Task: estimate the hybrid DFT (HSE06) result for Ga4CuCo5(1 1 0) surface in P4/mmm (8.0-Å-thick slab) (remark: doubtful: it includes the strain energy of another functional's geometry).
Answer: surface energy per unit area 0.69 J/m²

Task: estimate the r2SCAN+D3(BJ)-ATM result for Zr5Sc4(1 1 0) surface in I4/mmm (13.5-Å-thick slab).
Answer: surface energy per unit area 1.36 J/m²

Q: What does mBEEF give for ordered Cs0.6Rb0.4I(1 0 0) surface in C2/m (22.9-Å-thick slab) (remark: doubtful: it includes the strain energy of another functional's geometry)?
A: The surface energy per unit area is 0.25 J/m².

Q: What does r2SCAN+D3(BJ)-ATM give for the (10-10) surface of MoVC2 in P-3m1 (12.4 Å film)?
A: The surface energy per unit area is 2.38 J/m².

Task: estimate the DFT-LDA result for Mo2CSi(11-20) surface in P-6m2 (8.9-Å-thick slab) (remark: doubtful: it includes the strain energy of another functional's geometry).
Answer: surface energy per unit area 2.75 J/m²

Task: estimate the DFT (PBEsol) result for Sn2Zn2Eu(1 0 0) surface in P4/nmm (6.8-Å-thick slab).
Answer: surface energy per unit area 0.72 J/m²

Task: estimate the rev-vdW-DF2 result for the (10-10) surface of HgPo in P3121 (5.3 Å film) (remark: doubtful: it includes the strain energy of another functional's geometry).
Answer: surface energy per unit area 0.40 J/m²

Task: estimate the hybrid DFT (HSE06) result for the (010) surface of CaH2PbO2Br2 in Cm (5.8 Å film).
Answer: surface energy per unit area 0.34 J/m²